Computed values

crystal & space group & case & theory & density of states within about 0.2 eV of the Fermi level [states/eV per atom] \\
\hline
Sr$_2$CaGa$_2$Ge$_2$(010) slab & Immm, #71 & 11.6 Å thick & r2SCAN meta-GGA & 0.329 \\